{"compound": "Ir₄TiSc₃", "space_group": "P4/mmm, #123", "system": "neutral V_Ir defect (next to 6 Ir, 4 Sc and 4 Ti), 32-atom cell, from the pure elements", "method": "r²SCAN", "energy of formation [eV]": 2.13}
{"compound": "Pb₇Se₆Te", "space_group": "R3̄m, #166", "system": "neutral V_Pb defect (site 1 of 4), 42-atom cell, from the pure elements", "method": "HSE06", "remark": "doubtful: it includes the strain energy of another functional's geometry", "energy of formation [eV]": 2.49}
{"compound": "Cu₅Sc", "space_group": "F4̄3m, #216", "system": "neutral V_Sc defect, 48-atom cell, Cu-rich", "method": "vdW-DF3-opt1", "remark": "doubtful: it includes the strain energy of another functional's geometry", "energy of formation [eV]": 2.44}
{"compound": "ScYK₂Te₄", "space_group": "P2/m, #10", "system": "neutral V_K defect (site 2 of 2), 32-atom cell, from the pure elements", "method": "PBEsol", "remark": "doubtful", "energy of formation [eV]": 2.32}
{"compound": "Pd₂CeGe₂", "space_group": "I4/mmm, #139", "system": "neutral V_Ce defect, 25-atom cell, from the pure elements", "method": "r²SCAN", "remark": "doubtful", "energy of formation [eV]": 4.20}
{"compound": "Hf2ZrNi4Si4", "space_group": "C2/m", "system": "neutral Si interstitial, 33-atom cell, from the pure elements", "method": "BEEF-vdW", "remark": "doubtful: it includes the strain energy of another functional's geometry", "energy of formation [eV]": 3.24}
{"compound": "Ta3Mo3C4", "space_group": "P4mm", "system": "neutral Ta vacancy (site 2 of 3), 40-atom cell, from the pure elements", "method": "MACE-MPA-0 (machine-learned potential)", "energy of formation [eV]": 4.20}
{"compound": "W2SSeTe2", "space_group": "P3m1", "system": "neutral Se vacancy, 24-atom cell, from the pure elements", "method": "LDA", "remark": "doubtful: it includes the strain energy of another functional's geometry", "energy of formation [eV]": 3.86}